Computed values

[PET-OMat-S (machine-learned potential)] In4Ga3P7 (R3m), Si_P defect (site 7 of 7), site fraction 1/21: substitution energy E_sub = 1.63 eV
[DFT-PBEsol] Pd2B (Pnnm), P substituting for B, 1 in 8: substitution energy E_sub = -0.02 eV
[DFT-HSE06] SrIrBN (P4/nmm), O_N defect, site fraction 1/8: substitution energy E_sub = -4.21 eV
[SCAN] pyrite-type PtP2, Co_Pt defect, site fraction 1/8 (remark: doubtful: it includes the strain energy of another functional's geometry): substitution energy E_sub = 1.68 eV
[PET-OMat-S (machine-learned potential)] zinc-blende GaN (F-43m), W substituting for Ga, 1 in 16: substitution energy E_sub = 3.74 eV
[SevenNet-l3i5+D3(BJ) (machine-learned potential)] ilmenite-type LiNbO3 (R-3), Er substituting for Nb, 1 in 8 (remark: doubtful: the cells may differ in a second way, such as a distortion that only some of them made, so their differences needn't come from the stated change): substitution energy E_sub = 2.60 eV
[DFT-HSE06] Ta5Si3 (Fmmm), Cd substituting for Si (10-fold site), 1 in 12: substitution energy E_sub = 2.56 eV
[MS1] LiBaSb (P63/mmc), Zn substituting for Li, 1 in 8: substitution energy E_sub = 1.24 eV